Q: What does HSE06 + one-dimensional multiphonon theory give for titanium at the silicon position (Ti_Si) in sinoite (N2OSi2) (spin magnetic moments of 2 and 1 μB in charge states -2 and -3, respectively, metastable in charge state -2) (remark: one charge is never the lowest (negative U); the repulsion is overstated; such values missed their lab check badly, and real capture can be far faster)?
A: The direct NMP electron capture cross section, 300 K, charge state -2 is 6.2e-24 cm², the direct NMP electron capture cross section, 450 K, charge state -2 is 1.3e-22 cm², the direct multiphonon electron capture coefficient at 300 K for the defect in charge state -2 is 1.1e-16 cm³/s and the Ea of the electron capture cross section around 300 K, defect initially in charge state -2 is 0.19 eV.

Q: What does DD-r2SCAN + one-dimensional multiphonon theory with HSE06 coupling give for lanthanum at the zirconium position (La_Zr) in monoclinic O2Zr [P21/c, No. 14] (spin-polarized, total moment 2 μB at charge state +1 and 1 μB at charge state 0) (remark: the same atoms are lower as another defect; the host also self-traps holes; from an extrapolated curve; near or past the s-wave limit, so it only shows fast capture; such values missed their lab check badly, and real capture can be far faster)?
A: The hole capture cross-section σp at 300 K via direct multiphonon emission, defect charge q = 0 before capture is 6.7e-14 cm².

Q: What does DD-r2SCAN + one-dimensional multiphonon theory with HSE06 coupling give for a magnesium–vacancy defect pair (Mg_Al–V_O) in corundum (Al2O3) (spin-polarized, total moment 1 μB at charge state 0 and 0 μB at charge state -1) (remark: such values missed their lab check badly, and real capture can be far faster)?
A: The direct NMP electron capture cross section, 300 K, charge state 0 is 2.6e-22 cm².

Q: What does r2SCAN + one-dimensional multiphonon theory with HSE06 coupling give for Pd on In's site in bixbyite In2O3 [Ia-3] (on the In site with 6 O neighbours at a mean 2.18 Å, net spin 0 μB at charge +1 and 1 μB at charge 0) (remark: one charge would lose its carrier to a band; other routes probably dominate; such values missed their lab check badly, and real capture can be far faster)?
A: The direct NMP electron capture cross section, 300 K, charge state +1 is 4.6e-21 cm².

Task: estimate the HISS + one-dimensional multiphonon theory with HSE06 coupling result for a fluorine–vacancy defect pair (F_O–V_Zn) in zinc oxide (ZnO) (spin-polarized, total moment 1 μB at charge state 0 and 0 μB at charge state -1) (remark: such values missed their lab check badly, and real capture can be far faster).
Answer: direct NMP electron capture cross section, 300 K, charge state 0 2.2e-19 cm²

Q: What does HSE06 + one-dimensional multiphonon theory give for tantalum at the cadmium position (Ta_Cd) in cadmium telluride (CdTe) (spin-polarized, total moment 0 μB at charge state +3 and 1 μB at charge state +2) (remark: other routes probably dominate; such values missed their lab check badly, and real capture can be far faster)?
A: The hole capture cross-section σp at 300 K via direct multiphonon emission, defect charge q = +2 before capture is 4.3e-23 cm², the hole capture cross-section σp at 150 K via direct multiphonon emission, defect charge q = +2 before capture is 8.1e-24 cm², the hole capture cross-section σp at 450 K via direct multiphonon emission, defect charge q = +2 before capture is 8.5e-23 cm², the hole trapping coefficient at 300 K via direct multiphonon emission, trap charge state +2 prior to capture is 5.6e-16 cm³/s and the local Arrhenius activation energy of the cross-section for capturing a hole at charge +2, near 300 K is 0.05 eV.

Task: estimate the HISS + one-dimensional multiphonon theory with HSE06 coupling result for a boron–carbon defect pair (B_Si–C_Si) in β-N4Si3 (spin-polarized, total moment 0 μB at charge state -1 and 1 μB at charge state -2) (remark: the pair isn't bound at some charges; such values missed their lab check badly, and real capture can be far faster).
Answer: direct NMP electron capture cross section, 300 K, charge state -1 4.5e-20 cm²

Task: estimate the HISS + one-dimensional multiphonon theory with HSE06 coupling result for W on Hf's site in HfO2 [Pca21] (net spin 2 μB at charge 0 and 3 μB at charge -1) (remark: a lower electronic state was found; such values missed their lab check badly, and real capture can be far faster).
Answer: direct NMP electron capture cross section, 300 K, charge state 0 4.6e-15 cm²

Q: What does DD-r2SCAN + one-dimensional multiphonon theory with HSE06 coupling give for silver at the aluminum position (Ag_Al) in aluminum nitride (AlN) (spin-polarized, total moment 3 μB at charge state +1 and 2 μB at charge state 0) (remark: such values missed their lab check badly, and real capture can be far faster)?
A: The hole capture cross-section σp at 300 K via direct multiphonon emission, defect charge q = 0 before capture is 9.2e-20 cm².

Q: What does HSE06 + one-dimensional multiphonon theory give for a nitrogen–zinc defect pair (N_Si–Zn_Si) in Si (spin-polarized, total moment 1 μB at charge state 0 and 0 μB at charge state -1) (remark: from an extrapolated curve; near or past the s-wave limit, so it only shows fast capture; such values missed their lab check badly, and real capture can be far faster)?
A: The hole capture cross-section σp at 300 K via direct multiphonon emission, defect charge q = -1 before capture is 2.7e-13 cm², the hole capture cross-section σp at 150 K via direct multiphonon emission, defect charge q = -1 before capture is 2.7e-13 cm², the hole capture cross-section σp at 450 K via direct multiphonon emission, defect charge q = -1 before capture is 2.3e-13 cm², the hole trapping coefficient at 300 K via direct multiphonon emission, trap charge state -1 prior to capture is 4.2e-06 cm³/s and the local Arrhenius activation energy of the cross-section for capturing a hole at charge -1, near 300 K is -0.01 eV.

Q: What does HISS + one-dimensional multiphonon theory with HSE06 coupling give for copper at the titanium position (Cu_Ti) in antiferrodistortive O3SrTi (spin-polarized, total moment 2 μB at charge state -1 and 1 μB at charge state -2) (remark: the carrier changes its orbital on the way; depends on the cell's size; may include a distortion of the host itself; from an extrapolated curve; depends on where the coupling is taken; such values missed their lab check badly, and real capture can be far faster)?
A: The direct NMP electron capture cross section, 300 K, charge state -1 is 1.4e-20 cm².

Q: What does r2SCAN + one-dimensional multiphonon theory with HSE06 coupling give for C on O's site next to interstitial K in alpha-quartz SiO2 [P3221] (net spin 1 μB at charge 0 and 0 μB at charge -1) (remark: from an extrapolated curve; other routes probably dominate; such values missed their lab check badly, and real capture can be far faster)?
A: The hole capture cross-section σp at 300 K via direct multiphonon emission, defect charge q = -1 before capture is 7.1e-22 cm².